Simulation summary

Calculations on a surface Zn atom (bonded to 5 O; 1.1 Å below the adsorbate-free surface's top heavy atom; one of 2 alike) beside intact adsorbed MeOH on hydroxylated w-ZnO(0001) with a bridging OH coverage of 5.6 nm⁻² (coverage 0.92 per nm²) with r²SCAN on r²SCAN+rVV10 geometries (remark: the slab has an unscreened polarization field; a bond of the surface opens) yield a ground-state Bader charge of Zn of 1.36 e, a Bader charge of Zn with the core hole (hole charge included) of 1.93 e and a peak-to-peak variation of the initial-state zinc 2p3/2 shift among like atoms of 0.06 eV. Calculations on a surface Zn atom (bonded to 3 O, and to F of the adsorbate; 1.8 Å below the adsorbate-free surface's top heavy atom) beside intact adsorbed ClF3 on bare a-InGaZnO4 (coverage 0.86 per nm²) with r²SCAN on r²SCAN+rVV10 geometries (remark: one small patch, and a learned potential made the glass; partly dissociated, with a bond stretched by over 18%; at best metastable, as a reacted form is lower) yield a ground-state Bader charge of Zn of 1.32 e and a Bader charge of Zn with the core hole (hole charge included) of 1.91 e.